Computed values

Compound & Symmetry & Case & Functional & Remark & Result & experiment \\
\hline
PbSnS$_3$ & Pnma, No. 62 & (010) face, 7.8 Å thick layer & optPBE-vdW & - & calculated lowest direct band-gap energy E$_{dir}$ 2.191 eV & bulk PbSnS3 (orthorhombic, Pnma): band gap 1.05 eV \\
VW & Pm-3m & Zr substituting for V, 1 in 16 & r2SCAN+SOC & - & substitution energy E$_{sub}$ 1.61 eV & - \\
ZrCoNiZn & F$\bar{4}$3m, No. 216 & neutral Co on the Ni site, 32-site supercell & DFT (PBEsol) & doubtful & average nearest-neighbor outward relaxation at the defect site -0.010 Å; displacement d$_{max}$ of the most displaced host atom 0.019 Å & - \\
Ca$_3$Pd$_2$As$_4$ & C2/m, No. 12 & - & DFT (PBEsol) & - & B$_0$ 72 GPa & - \\
Ca$_2$CdPSb & Cmc2$_1$, No. 36 & - & DFT (r2SCAN) & doubtful & average electron effective mass 0.21 mₑ & - \\
ordered Mg$_{0.5}$Zn$_{0.5}$La & Fm$\bar{3}$m, No. 225 & (110) face, 13.4 Å thick layer & hybrid DFT (HSE06) & - & calculated band gap 0.00 eV & - \\
Sr2Ag2NiO2Se2 & I4/mmm & - & DFT (PBEsol) & without LO-TO splitting & maximum zone-center phonon frequency (no LO-TO splitting) 431 cm-1 & - \\
Ca$_5$As$_3$ & P6$_3$/mcm, No. 193 & Ta at the Ca position (14-fold site), 1/20 substitution & DFT (PBEsol) & - & density of states N(E) averaged over approximately E$_F$ ± 0.4 eV 0.431 states/eV per atom & - \\
BaScAuS$_3$ & P2$_1$/m, No. 11 & (010) face, 5.9 Å thick layer & HISS & - & ionisation energy 5.36 eV & - \\
ordered Cd$_{0.75}$Zn$_{0.25}$S$_{0.25}$Te$_{0.75}$ & R3m, No. 160 & - & HSE12 & - & calculated band gap 1.41 eV & - \\
Ca$_4$Bi$_2$O & I4/mmm, No. 139 & Se at the Bi position, 1/10 substitution & DFT (PBEsol) & - & substitution energy E$_{sub}$ -0.68 eV & - \\
Ca$_2$Pd$_6$Sb & C2/m, No. 12 & Au at the Pd position (10-fold site), 1/24 substitution & vdW-DF-C09 & - & density of states N(E) averaged over approximately E$_F$ ± 0.4 eV 0.475 states/eV per atom & - \\
RhCo$_3$ & P4/mmm, No. 123 & - & DFT (PBEsol) & - & transverse wave speed c$_T$ in a polycrystalline solid 3.344 km/s; elastic-constant Debye temperature T$_D$ 494.6 K & - \\
Pt$_7$Cu & Fm$\bar{3}$m, No. 225 & Sn at the Pt position (next to 2 Cu and 10 Pt), 1/28 substitution & PET-OMat-S (machine-learned potential) & - & substitution energy E$_{sub}$ -1.00 eV & - \\
PdAuBi$_4$ & P2$_1$/c, No. 14 & (010) face, 10.2 Å thick layer & DFT (r2SCAN) & - & surface energy γ 0.35 J/m2 & - \\
B$_2$S$_2$O$_9$ & C2, No. 5 & two-dimensional crystal, 2 layers thick & SOGGA & - & conduction band minimum below the vacuum level 2.14 eV & - \\